Computed values

crystal, space group, functional, mean atomic volume [Å³/atom]
ordered Mg0.5Zn0.5Te, P3m1, DFT (PBEsol), 30.5
Sr2TiSnO6, C2/m, DFT (PBE), 12.9